DFT results

gaseous Ag(PH3), name: (phosphine)silver by ωB97M-V//ωB97X-D3(BJ) → Ag 5s share of the orbital emptied by vertical ionization 82 %, P 3s share of the orbital emptied by vertical ionization 6 %, P 3p share of the orbital emptied by vertical ionization 5 %, share of the orbital emptied by vertical ionization that lies outside the free atoms' occupied shells 7 %, root-mean-square radius of the orbital emptied by vertical ionization 2.1 Å